Computed values

## Mn2Co3Sn (P-3m1)
DFT (LDA) results
density of electronic states g(E) within roughly 0.2 eV on either side of the Fermi level: 0.395 states/eV per atom
spin polarization ratio near the Fermi energy: 90.85 %
maximum local spin moment: 2.863 Bohr magnetons

## Ba2IrRhNb2F2 (P-4m2)
PET-MAD-S 1.6 (machine-learned potential) results
V/N: 24.5 Å³/atom

## YSc2Ga2N5 (R3m)
DFT-PBEsol results
mh* (harmonic average over directions): 0.656 m_0

## TiPt7 (I4/mmm)
DFT (LDA) results
remark: doubtful: it includes the strain energy of another functional's geometry
formation energy from the elements: -0.48 eV atom⁻¹

## Mn5Ge3 (I4/mcm)
SevenNet-l3i5 (machine-learned potential) results
remark: without LO-TO splitting
ω_max(Γ): 346 1/cm

## CoPdNi (Imm2), -1.6% biaxial strain in the (001) plane
PBEsol+DMFT results
largest paramagnetic-state d-shell local moment at long times: 1.511 Bohr magnetons
largest unscreened (instantaneous) d-shell local moment: 1.842 Bohr magnetons
mass enhancement m*/m: 3.610

## Ba2SrY3Ag3In3 (Imm2)
r2SCAN+SOC results
density of electronic states g(E) within roughly 0.4 eV on either side of the Fermi level: 0.651 states/eV per atom

## FePt3Cd2 (P4/mmm), on the lattice of FePt3Zn2
DFT-PBEsol results
net spin moment: 0.56 μ_B/atom